1. CoCu6S8Sn in F-43m: r2SCAN nearest neighbours (Co–S) 2.23 Å, nearest neighbours (Cu–S) 2.25 Å, nearest neighbours (Sn–S) 2.41 Å
2. K4Na2O15Si6 in C2/c: r2SCAN nearest neighbours (Si–O) 1.57 Å, nearest neighbours (Na–O) 2.28 Å, nearest neighbours (K–O) 2.61 Å
3. CaLaRh4 in F-43m: r2SCAN nearest neighbours (Rh–Rh) 2.68 Å, nearest neighbours (Ca–Rh) 3.15 Å, nearest neighbours (La–Rh) 3.15 Å
4. C6H4N4S in Pbcn: r²SCAN+rVV10 nearest neighbours (H–N) 1.01 Å, nearest neighbours (C–N) 1.16 Å, nearest neighbours (C–C) 1.39 Å, nearest neighbours (C–S) 1.75 Å
5. AgCl4KMn in P2_1/m: r²SCAN+U+rVV10 nearest neighbours (Mn–Cl) 2.33 Å, nearest neighbours (Ag–Cl) 2.56 Å, nearest neighbours (K–Cl) 3.08 Å
6. CoFeTiZn in P-4m2: r2SCAN nearest neighbours (Fe–Zn) 2.52 Å, nearest neighbours (Ti–Fe) 2.52 Å, nearest neighbours (Co–Zn) 2.53 Å, nearest neighbours (Ti–Co) 2.53 Å
7. La3CuN in Pnma: r2SCAN nearest neighbours (La–N) 2.56 Å, nearest neighbours (La–Cu) 2.96 Å
8. Co2TaTi in Fm-3m: r2SCAN nearest neighbours (Ta–Co) 2.62 Å, nearest neighbours (Ti–Co) 2.62 Å